Simulation summary

rev-vdW-DF2 predicts that the reaction HBr* → Br* + H* on Si-terminated TiSi(210) (axes b < c < a) (remark: the saddle is mainly another motion than the bond's breaking) has a breaking Br-H bond distance at the TS of 1.46 angstrom, a magnitude of the imaginary vibrational wavenumber at the saddle point, slab kept rigid of 332 1/cm, a net Bader charge of the adsorbate at the transition state of -0.03 e and a ΔE_ZPE‡ for the forward reaction of -0.04 eV. rev-vdW-DF2 gives HBr* + * → Br* + H* on Al/Sc-terminated Al3Sc(111), with * a surface site (remark: the saddle is mainly another motion than the bond's breaking) a breaking Br-H bond distance at the TS of 1.45 angstrom, a magnitude of the imaginary vibrational wavenumber at the saddle point, slab kept rigid of 278 1/cm and a net Bader charge of the adsorbate at the transition state of -0.04 e.